Computed values

Task: estimate the DD-PBE0 on HSE06 geometries result for the complex formed by a vacant oxygen site and a sulfur atom occupying an oxygen lattice site in alpha-quartz SiO₂ (charge +1, spin 1/2, about C1 symmetry, nucleus: S with 2 Si at 2.10 Å, part of the defect, 2.1 Å from the atom with the most spin) (remark: this charge is never the stable one; the isotropic part lacks core polarization).
Answer: ³³S hfcc a_iso 63.0 MHz and b(³³S) [A∥ = a + 2b] 10.5 MHz

Q: What does DD-PBE0 on HSE06 geometries give for S on O's site in beta-Ga2O3 (C2/m) (charge +1, spin 1/2, on the O site with 3 Ga at a mean 1.91 Å, about C1 symmetry, nucleus: S with 3 Ga at 2.22 to 2.46 Å and 1 O at 2.54 Å, part of the defect and with the most spin) (remark: this charge is never the stable one; the isotropic part lacks core polarization)?
A: The ³³S hfcc a_iso is 67.0 MHz and the b(³³S) [A∥ = a + 2b] is 59.5 MHz.